When Sn$_{\mathrm{Bi}}$ in bismuth magnesium oxide Bi$_{2}$Mg$_{4}$O$_{9}$ [P-3c1] is calculated with r2SCAN with HSE06 band edges (remark: further charges may be stable), the zero-phonon transition energy for electron capture by the q = 0 defect is 1.60 eV, the relaxation energy for electron capture in charge state 0 is 0.77 eV, the mean energy of the phonons coupled to electron capture by a center of charge 0 is 52 meV, the lower bound to the Huang-Rhys S factor for electron capture at a centre in charge state 0 is 14.9, the configuration-coordinate crossing-point barrier for electron capture by the 0 charge state is 0.23 eV and the PL peak position for radiative electron capture by the 0 charge state is 0.84 eV. When H$_{\mathrm{i}}$ in FePS [P2$_{1}$/c] (in the growth environment that most promotes this defect) is calculated with r2SCAN with HSE06 band edges, the ΔE$_{f}$(q = +1) with the Fermi energy at the VBM is 0.75 eV, the ΔE$_{f}$(q = 0) with the Fermi energy at the VBM is 1.84 eV and the ΔE$_{f}$(q = -1) with the Fermi energy at the VBM is 3.14 eV. We ran r2SCAN+rVV10 with HSE06 band edges on O$_{\mathrm{Sb}}$ in potassium cadmium antimonide KCdSb [P4/nmm] (in the growth environment that most promotes this defect) and found that its E$_{form}$ (E$_{F}$ at midgap) is 1.70 eV. We ran r2SCAN with HSE06 band edges on interstitial H in CaSnO3 [Pnma] and found that its (+/0) CTL above the VBM is 4.16 eV and its (+/0) CTL below the CBM is 0.02 eV. When the (100) facet of MgTaCoIr intermetallic [F-43m] (terminated by a half layer of CoIr, with MgTa beneath) is calculated with r²SCAN, the direction-averaged surface stress (tensile positive) is 1.5 N/m. We ran r²SCAN on the (110) facet of strontium indium fluoride SrInF$_{5}$ [C2/c] (F-terminated, with F and F beneath and, on the other side, F-terminated, with F and Sr beneath) and found that its mean surface energy γ is 0.72 J/m2, its occupied surface-state level above the bulk VBM is 1.16 eV and its mean tensile surface stress τ (in-plane average) is 0.2 N/m. When Mg$_{\mathrm{In}}$ in InSb (indium(III) antimonide) (in the growth environment that most promotes this defect) is calculated with r2SCAN+rVV10 with HSE06 band edges, the E$_{form}$ (E$_{F}$ at midgap) is 0.41 eV. When V$_{\mathrm{Ta}}$ in Ta$_{2}$RuPtSn$_{2}$ intermetallic [I-42d] is calculated with r2SCAN with HSE06 band edges, the (2−/3−) CTL above the VBM is 0.85 eV and the (2−/3−) CTL below the CBM is 0.59 eV. We ran r²SCAN on the (N$_{\mathrm{O}}$ + Zr$_{\mathrm{La}}$) complex in hexagonal lanthanum(III) oxide [P-3m1] (remark: the host may rearrange around N_O–Zr_La(+5); N_O–Zr_La(+5) may not be converged; N_O(+4) may not be converged) and found that its pair binding energy (N$_{\mathrm{O}}^{4+}$ + Zr$_{\mathrm{La}}^{+}$ ⇌ (N$_{\mathrm{O}}$-Zr$_{\mathrm{La}}$)$^{5+}$, positive if bound) is 0.39 eV. We ran r²SCAN on the (101) facet of thorium nickel silicide ThNi$_{2}$Si$_{2}$ [I4/mmm] (Si-terminated, with Ni beneath) and found that its specific surface energy is 1.8 J/m2. We ran r2SCAN+rVV10 on the (001) surface of Ba2Sb2O2Se3 [C2/m] (ending in half a plane of Se over Sb, Se and O) and found that its direction-averaged surface stress (tensile positive) is -0.2 N/m. When the (S$_{\mathrm{O}}$ + V$_{\mathrm{O}}$) complex in alpha-quartz silicon dioxide is calculated with HSE06 (remark: S_O–v_O(-2) has rearranged away from the named sites; the host may rearrange around S_O–v_O(-2)), the pair binding energy (S$_{\mathrm{O}}^{0}$ + V$_{\mathrm{O}}^{-}$ + e⁻ ⇌ (S$_{\mathrm{O}}$-V$_{\mathrm{O}}$)$^{2-}$, positive if bound) is 0.71 eV.